DFT results

When the (010) surface of Cs₂PdSb₂ (Cmcm) (7.5 Å film) is calculated with HSE, the calculated band gap is 1.39 eV.
We ran HSE on a neutral Pu vacancy in PuIn3 (Pm-3m) (32-atom cell) and found that its density of states within about 0.4 eV of the Fermi level is 0.539 states/eV per atom, its spin polarisation near the Fermi level is 6.57 %, its net spin moment of the cell is 5.315 μB and its largest spin moment on one atom is 5.393 μB.
When a germanium atom occupying a silicon lattice site (Ge_Si) in V₅RuSi₂ (P-4m2) (1 in 8) is calculated with MS1, the density of states within about 0.4 eV of the Fermi level is 0.560 states/eV per atom.
We ran GGA-PBEsol on a neutral Pt-on-Ga antisite (site 3 of 3) in Y2Pt3CuGa4 (P-4m2) (30-atom cell) (remark: doubtful: it relaxed to a cell whose proportions differ from the given one's by over 8%) and found that its density of states within about 0.4 eV of the Fermi level is 0.521 states/eV per atom.
We ran HSE on a neutral niobium-on-aluminum antisite defect (NbAl) (site 2 of 2) in D022 NbAl₃ (I4/mmm) (36-atom cell) and found that its density of states within about 0.4 eV of the Fermi level is 0.207 states/eV per atom.
We ran r²SCAN on the (100) surface of Co₄Ni₃ (Immm) (3.6 Å film) and found that its work function is 4.23 eV.
We ran r2SCAN+SOC on the (001) surface of Au2Cu3Al2 (C2/m) (12.6 Å film) and found that its density of states within about 0.2 eV of the Fermi level is 0.364 states/eV per atom.
We ran PET-OMat-S (machine-learned potential) on a neutral Ga vacancy in BaMgZn2Ga2 (P-3m1) (24-atom cell, from the pure elements) and found that its defect formation energy is 1.00 eV.
When the (100) surface of SrAg₂GaSi (I4mm) (8.9 Å film) is calculated with rev-vdW-DF2 (remark: doubtful: it includes the strain energy of another functional's geometry), the surface energy is 1.03 J/m2.
When Hf₂ZrN₂O₃ (Amm2) is calculated with r²SCAN, the calculated band gap is 3.52 eV.
We ran r²SCAN on the (110) surface of Ca₂Hf₃O₈ (C2/m) (10.9 Å film) and found that its electron affinity is 1.88 eV.
We ran PET-OMat-S (machine-learned potential) on a zirconium atom occupying a niobium lattice site (ZrNb) (6-fold site) in Ba₂Nb₂O₇ (Cmc2₁) (1 in 8) and found that its substitution energy is -0.61 eV.
We ran DFT-LDA on the (010) surface of CaSn₂Se₃ (C2/m) (12.7 Å film) and found that its calculated band gap is 0.48 eV.
We ran r2SCAN+rVV10 on a neutral sulfur vacancy (VS) (site 4 of 8) in Cd₅Zn₅S₈Se₂ (Cm) (40-atom cell, from the pure elements) (remark: doubtful: it includes the strain energy of another functional's geometry) and found that its defect formation energy is 3.07 eV.
We ran GGA-PBEsol on a neutral cobalt-on-ruthenium antisite defect (CoRu) (next to 4 Co, 2 Ge, 2 Ru and 6 Si) in Ru₃Co₃Ge₂Si₄ (Amm2) (36-atom cell, from the pure elements) and found that its defect formation energy is 0.30 eV.
We ran r²SCAN on TaRuO₄ (I4₁md) and found that its volume is 11.2 Å³/atom.